| Crystal | System | Functional | Remark | Total kinetic energy of the slab atoms after 39.8 fs [eV] | Total kinetic energy of the slab atoms after 48.8 fs [eV] | Total kinetic energy of the slab atoms after 57.8 fs [eV] | Total kinetic energy of the slab atoms after 66.8 fs [eV] | Total kinetic energy of the slab atoms after 107.3 fs [eV] | Total kinetic energy of the slab atoms after 512.3 fs [eV] |
|---|---|---|---|---|---|---|---|---|---|
| hydroxylated monoclinic HfO2(-111), with 2.3 terminal OH, 2.3 bridging OH and 2.3 H2O per nm² | one impact of a neutral 25 eV Ar atom, incident along the normal, aimed at a point 0.1 Å from the highest Hf atom, on a line that passes 1.78 Å from O 1.0 Å below the top and 0.10 Å from Hf 2.1 Å below the top, slab at 0 K, depths below the host's highest atom, negative above it | r2SCAN molecular dynamics | the total energy wasn't well conserved; one trajectory, not a mean | 11.66 | 11.05 | 10.01 | 9.10 | 4.58 | 4.84 |